BaY$_{3}$Pd intermetallic (Pm-3m)
functional: PBEsol
remark: without LO-TO splitting
top optical phonon: 195 cm⁻¹

calcium aluminum sulfide CaAl$_{2}$S$_{4}$ (R-3m)
functional: rVV10
remark: without LO-TO splitting
top optical phonon: 567 cm⁻¹

L12 Pt$_{3}$Sn (Pm-3m), +1% biaxial strain in the (001) plane
functional: HSE06
remark: without LO-TO splitting
top optical phonon: 175 cm⁻¹

Pb$_{3}$Ge$_{2}$Se$_{2}$Te$_{3}$ (Imm2), on the lattice of Pb3Sn2Se2Te3
functional: PBEsol
remark: without LO-TO splitting
top optical phonon: 152 cm⁻¹